* C, sheet, +1% uniaxial strain in its plane, at right angles to a shortest lattice vector, other dimensions held: DFT (LDA) (remark: doubtful: the k-mesh, or the interpolation on it, may be too coarse) strain energy E_s 2.266 meV/atom, uniaxial stress (tension positive) 3.172 N/m
* monoclinic Zn₂As₂O₇ [C2/m, no. 12], biaxially strained by -2% in the (010) plane: DFT-PBEsol strain energy E_s 4.123 meV/atom, half-trace of the in-plane stress tensor (compression negative) -2.565 GPa
* beta-Si₃N₄, +2.4% strain applied along the [11̄00] axis: PET-OMat-S (machine-learned potential) strain energy E_s 5.929 meV/atom, stress along the uniaxial loading direction (positive for tension) 7.638 GPa
* monoclinic Y₄AsO₄Cl [P2/m, no. 10], -1% strain applied along the [010] axis: DFT-r2SCAN strain energy E_s 0.861 meV/atom, stress along the uniaxial loading direction (positive for tension) -1.498 GPa
* orthorhombic NbWMoSi₆ [Fmm2, no. 42], biaxially strained by -2.4% in the (001) plane: PET-MAD-S 1.6 (machine-learned potential) strain energy E_s 25.59 meV/atom, half-trace of the in-plane stress tensor (compression negative) -13.36 GPa
* tetragonal ordered Sn₀.₇₅Ge₀.₂₅ [P4̄m2, no. 115], biaxially strained by -1.6% in the (001) plane: PET-OMAD-S (machine-learned potential) strain energy E_s 2.970 meV/atom, half-trace of the in-plane stress tensor (compression negative) -0.925 GPa
* orthorhombic Fe₄CoPt₂Ni [Amm2, no. 38], +1.8% shear, axes [001] and [010]: EAM (force field) strain energy E_s -0.736 meV/atom, τ -2.114 GPa
* trigonal Hf₂ZrCN₂ [P3̄m1, no. 164], +2% strain applied along the [0001] axis: PET-OMat-S (machine-learned potential) strain energy E_s 4.815 meV/atom, stress along the uniaxial loading direction (positive for tension) 6.436 GPa
* cubic SrTiO3 [Pm-3m], +2% biaxial strain in the (001) plane: rigid-ion Morse (force field) strain energy E_s 7.257 meV/atom, half-trace of the in-plane stress tensor (compression negative) 4.664 GPa
* orthorhombic TiIr₃O₈ [Cmmm, no. 65], -1% strain applied along the [001] axis: DFT-PBE strain energy E_s 1.166 meV/atom, stress along the uniaxial loading direction (positive for tension) -3.444 GPa
* MgInAlO4 [Imma], +2% uniaxial strain along [001]: BLYP strain energy E_s 1.997 meV/atom, stress along the uniaxial loading direction (positive for tension) 2.697 GPa
* VSe₂, two-dimensional crystal, uniaxial ε = +0.5% along the shortest lattice translation: DFT-PBEsol (remark: not the ground state) strain energy E_s 0.152 meV/atom, uniaxial stress (tension positive) 0.395 N/m
* monoclinic ZnGeO₃ [C2/c, no. 15], +3.6% strain applied along the [001] axis: PET-OMat-S (machine-learned potential) strain energy E_s 2.693 meV/atom, stress along the uniaxial loading direction (positive for tension) 0.451 GPa
* Co6Pd [C2/m], -1.2% biaxial strain in the (001) plane: PET-OMat-S (machine-learned potential) strain energy E_s 2.782 meV/atom, half-trace of the in-plane stress tensor (compression negative) -3.278 GPa
* Ni2PAsS2 [P21], -2% biaxial strain in the (001) plane: PET-OMat-S (machine-learned potential) strain energy E_s 8.455 meV/atom, half-trace of the in-plane stress tensor (compression negative) -4.718 GPa
* hexagonal Lu₂GaScO₆ [P6̄m2, no. 187], uniaxial ε_[11̄00] = +4.5%, ε_⊥ = 0: PET-MAD-S 1.6 (machine-learned potential) strain energy E_s 19.48 meV/atom, stress along the uniaxial loading direction (positive for tension) 10.67 GPa
* tetragonal ordered Sn₀.₁Si₀.₄Ge₀.₅ [I4̄m2, no. 119], biaxially strained by -1.5% in the (001) plane: GFN1-xTB (tight binding) strain energy E_s 3.632 meV/atom, half-trace of the in-plane stress tensor (compression negative) -1.640 GPa
* trigonal K₂TeO₃ [P3̄, no. 147], biaxially strained by -3% in the (0001) plane: DFT-PBEsol strain energy E_s 9.149 meV/atom, half-trace of the in-plane stress tensor (compression negative) -2.369 GPa
* tetragonal LiOH [P4/nmm, no. 129], -0.75% strain applied along the [100] axis: PBE+D3 strain energy E_s 0.049 meV/atom, stress along the uniaxial loading direction (positive for tension) -0.483 GPa
* Ca3AsPO8 [R3m], +1% uniaxial strain along [11-20]: DFT-PBEsol strain energy E_s 0.119 meV/atom, stress along the uniaxial loading direction (positive for tension) 0.843 GPa
* tetragonal rutile SnO₂, biaxially strained by -1.2% in the (110) plane: DFT-PBE strain energy E_s 5.849 meV/atom, half-trace of the in-plane stress tensor (compression negative) -5.996 GPa
* ZrTi3Si8 [Amm2], +1.5% uniaxial strain along [100], other dimensions held: DFT-PBEsol strain energy E_s 3.138 meV/atom, stress along the uniaxial loading direction (positive for tension) 4.436 GPa
* Zn2InGaO5 [P63/mmc], +1.5% biaxial strain in the (0001) plane: DFT-PBEsol strain energy E_s 3.995 meV/atom, half-trace of the in-plane stress tensor (compression negative) 3.624 GPa
* orthorhombic ordered Si₀.₅Sn₀.₅ [Pmma, no. 51], -3% strain applied along the [010] axis: DFT (LDA) strain energy E_s 7.858 meV/atom, stress along the uniaxial loading direction (positive for tension) -3.180 GPa
* monoclinic ordered Sn₀.₃₇₅Si₀.₆₂₅ [C2/c, no. 15], -1.2% strain applied along the [100] axis: PET-OMat-S (machine-learned potential) strain energy E_s 1.232 meV/atom, stress along the uniaxial loading direction (positive for tension) -1.290 GPa
* rhombohedral ScAlO₃ [R32, no. 155], biaxially strained by -1% in the (0001) plane: DFT-PBE strain energy E_s 2.955 meV/atom, half-trace of the in-plane stress tensor (compression negative) -4.329 GPa
* monoclinic CrPdOSe [Cm, no. 8], +1.12% shear, axes [010] and [100]: PET-OMat-S (machine-learned potential) (remark: doubtful: it relaxed to a cell whose proportions differ from the given one's by over 8%) strain energy E_s 0.320 meV/atom, τ 0.496 GPa
* TiBiFe2O6 [R3], +2.4% uniaxial strain along [1-100], other dimensions held: PET-OMat-S (machine-learned potential) (remark: not the ground state) strain energy E_s 4.998 meV/atom, stress along the uniaxial loading direction (positive for tension) 5.365 GPa
* stannite-type Cu₂FeSnSe₄, biaxially strained by +1.5% in the (001) plane: SevenNet-l3i5 (machine-learned potential) strain energy E_s 1.894 meV/atom, half-trace of the in-plane stress tensor (compression negative) 0.857 GPa
* rhombohedral YAl₄N₅ [R3̄m, no. 166], biaxially strained by -1% in the (101̄0) plane: PET-MAD-S 1.6+D3(BJ) (machine-learned potential) strain energy E_s 3.042 meV/atom, half-trace of the in-plane stress tensor (compression negative) -5.276 GPa
* FeCoNi [Imm2], +3% uniaxial strain along [010], other dimensions held: MEAM (force field) strain energy E_s 7.885 meV/atom, stress along the uniaxial loading direction (positive for tension) 7.231 GPa
* tetragonal NaCuSe [P4/nmm, no. 129], biaxially strained by +2.4% in the (110) plane: PET-MAD-S 1.6+D3(BJ) (machine-learned potential) strain energy E_s 4.873 meV/atom, half-trace of the in-plane stress tensor (compression negative) 1.679 GPa